First-principles data

## gas-phase reaction Sr(dmap)2 → Sr(dmap) + dmap, dmap: 1-dimethylamino-2-propoxo
r2SCAN-D4//PBE0-D3(BJ) results
remark: not checked against measurements
bond dissociation enthalpy at 298 K: 393.7 kJ/mol

## gas-phase reaction SnMe3Ph → SnMe3 + Ph
CCSD(T)//PBE0-D3(BJ) results
remark: not checked against measurements
bond dissociation enthalpy at 298 K: 338.2 kJ/mol

## gas-phase reaction GaF(OH)2 → GaF(OH) + OH
PBE0-D3(BJ) results
remark: not checked against measurements
bond dissociation enthalpy at 298 K: 404.5 kJ/mol
reaction entropy at 298 K and 1 bar: 161 J/(mol K)

## gas-phase reaction AuMe(PH3) → AuMe + PH3
ωB97M-V//PBE0-D3(BJ) results
remark: this method missed its lab check
bond dissociation enthalpy at 298 K: 142.7 kJ/mol
Gibbs energy of reaction at 298 K and 1 bar: 102 kJ/mol
Gibbs energy of reaction at 500 K and 1 bar: 74 kJ/mol
Gibbs energy of reaction at 700 K and 1 bar: 46 kJ/mol

## gas-phase reaction MoPhF5 → MoF5 + Ph
r2SCAN-D4//PBE0-D3(BJ) results
remark: not checked against measurements
bond dissociation enthalpy at 298 K: 161.2 kJ/mol

## the gas-phase reaction LaFCl2 → LaCl2 + F
PBE0-D3(BJ) results
remark: not checked against measurements
bond dissociation enthalpy at 298 K: 649.5 kJ/mol
reaction entropy at 298 K and 1 bar: 120 J/(mol K)

## the gas-phase reaction AsMe2(NCO) → AsMe2 + NCO
r2SCAN-D4//PBE0-D3(BJ) results
remark: not checked against measurements
bond dissociation enthalpy at 298 K: 327.6 kJ/mol

## gas-phase reaction Hf(NMe2)2(OiPr)2 → Hf(NMe2)2(OiPr) + OiPr
PBE0-D3(BJ) results
remark: not checked against measurements
bond dissociation enthalpy at 298 K: 485.4 kJ/mol
reaction entropy at 298 K and 1 bar: 183 J/(mol K)

## gas-phase reaction Ta(SiMe3)F4 → TaF4 + SiMe3
ωB97M-V//PBE0-D3(BJ) results
remark: not checked against measurements
bond dissociation enthalpy at 298 K: 243.7 kJ/mol
Gibbs energy of reaction at 298 K and 1 bar: 194 kJ/mol
Gibbs energy of reaction at 500 K and 1 bar: 157 kJ/mol
Gibbs energy of reaction at 700 K and 1 bar: 122 kJ/mol

## gas-phase reaction TaF3(OH)2 → TaF3(OH) + OH
ωB97M(2)//PBE0-D3(BJ) results
remark: not checked against measurements
bond dissociation enthalpy at 298 K: 483.1 kJ/mol

## gas-phase reaction SeHBr → SeH + Br
ωB97M-V//PBE0-D3(BJ) results
bond dissociation enthalpy at 298 K: 196.1 kJ/mol
Gibbs energy of reaction at 298 K and 1 bar: 165 kJ/mol
Gibbs energy of reaction at 500 K and 1 bar: 143 kJ/mol
Gibbs energy of reaction at 700 K and 1 bar: 122 kJ/mol

## gas-phase reaction Rh(iPr-amd)3 → Rh(iPr-amd)2 + iPr-amd, iPr-amd: N,N'-diisopropylacetamidinato
r2SCAN-D4//PBE0-D3(BJ) results
remark: not checked against measurements
bond dissociation enthalpy at 298 K: 258.6 kJ/mol

## gas-phase reaction Ca(NEt2)2 → Ca(NEt2) + NEt2
ωB97M-V//PBE0-D3(BJ) results
remark: not checked against measurements
bond dissociation enthalpy at 298 K: 289.4 kJ/mol
Gibbs energy of reaction at 298 K and 1 bar: 236 kJ/mol
Gibbs energy of reaction at 500 K and 1 bar: 198 kJ/mol
Gibbs energy of reaction at 700 K and 1 bar: 160 kJ/mol

## gas-phase reaction Nb(NtBu)(NEt2)3 → Nb(NtBu)(NEt2)2 + NEt2
ωB97M-V//PBE0-D3(BJ) results
remark: not checked against measurements
bond dissociation enthalpy at 298 K: 344.3 kJ/mol
Gibbs energy of reaction at 298 K and 1 bar: 281 kJ/mol
Gibbs energy of reaction at 500 K and 1 bar: 237 kJ/mol
Gibbs energy of reaction at 700 K and 1 bar: 192 kJ/mol

## the gas-phase reaction Cr(CO)5(NCMe) → Cr(CO)5 + MeCN, NCMe: acetonitrile
ωB97M(2)//PBE0-D3(BJ) results
remark: this method missed its lab check
bond dissociation enthalpy at 298 K: 141.5 kJ/mol

## the gas-phase reaction BBr3(SMe2) → BBr3 + Me2S
r2SCAN-D4//PBE0-D3(BJ) results
remark: this method missed its lab check
bond dissociation enthalpy at 298 K: 80.5 kJ/mol